Computed values

formula; case; method; remark; segregation energy from a substitutional site in bulk Al3Sc (negative if bound) [eV]
W substituting for Sc at the Σ5 (310)[001] symmetric tilt grain boundary in L12 Al3Sc; substituting on the most open Sc site, one solute atom per 1.06 nm²; r2SCAN; not checked against measurements; 0.48